With DFT (PBEsol), we obtain for CoSi<sub>2</sub> (I4/mmm) (at 4 GPa) a ρ<sub>calc</sub> of 5.559 g/cm^3, a mean distance to the closest neighbouring atom of 2.309 Å and a shortest Co–X distance (X any atom) of 2.331 Å. Experimentally, CoSi2 (Fm-3m) at ambient pressure has a density of 4.9 g/cm³ (300 K).